CuKH3 [I4/mcm], +1.2% [110] uniaxial strain
functional: PET-OMat-S+D3(BJ) (machine-learned potential)
E_strained − E_unstrained: 0.131 meV/atom
uniaxial stress (tension positive): 0.296 GPa

Ga5In3N4As4 [P3m1], +0.75% [1-100] uniaxial strain
functional: PET-MAD-S 1.6 (machine-learned potential)
E_strained − E_unstrained: 0.234 meV/atom
uniaxial stress (tension positive): 0.590 GPa

Cd2SSe [Pm], -1.5% uniaxial deformation along [100], cell otherwise fixed
functional: Stillinger-Weber (force field)
E_strained − E_unstrained: 1.992 meV/atom
uniaxial stress (tension positive): -1.641 GPa

BiNa3O4 [Cmmm], (001)-plane biaxial strain: -0.8%
functional: DFT (PBEsol)
E_strained − E_unstrained: 0.925 meV/atom
⟨σ∥⟩ (tension positive): -1.122 GPa

NbTaLi2O6 [C2/m], +2.4% [100] uniaxial strain
functional: DFT (PBEsol)
E_strained − E_unstrained: 3.154 meV/atom
uniaxial stress (tension positive): 3.843 GPa

hexagonal GeSb4Te7 [P-3m1], +2% biaxial strain in the (0001) plane
functional: rev-vdW-DF2
E_strained − E_unstrained: 5.429 meV/atom
⟨σ∥⟩ (tension positive): 1.343 GPa

cubic potassium tantalum oxide, (001)-plane biaxial strain: -1.2%
functional: SCAN
E_strained − E_unstrained: 6.413 meV/atom
⟨σ∥⟩ (tension positive): -6.837 GPa

SnZnCdO4 [Imma], (010)-plane biaxial strain: -0.8%
functional: PET-MAD-S 1.6 (machine-learned potential)
E_strained − E_unstrained: 1.187 meV/atom
⟨σ∥⟩ (tension positive): -1.873 GPa